Simulation summary

[transition-state theory on r²SCAN+rVV10 (no better than guessing on published processes)] bare Mo(110) versus bare amorphous Al2O3, initial uptake of MoCl5 after the inhibitor aniline (100 Pa; a full layer wherever it stays), precursor at 10 Pa (remark: this method missed its lab check on sticking probabilities; first steps on ideal surfaces, not a film's selectivity; one patch of a glass that a learned potential made; the limits are for a further step that takes 1 s or no time; this approach missed its lab check on selectivity; uptake on bare Al2O3 may be too high): lower limit of log10 of the uptake rate on Mo(110) over that on bare Al2O3 (400 °C) = -1.8, lower limit of log10 of the uptake rate on Mo(110) over that on bare Al2O3 (550 °C) = -2.3, upper limit of log10 of the uptake rate on Mo(110) over that on bare Al2O3 (400 °C) = 0.0, upper limit of log10 of the uptake rate on Mo(110) over that on bare Al2O3 (550 °C) = 0.0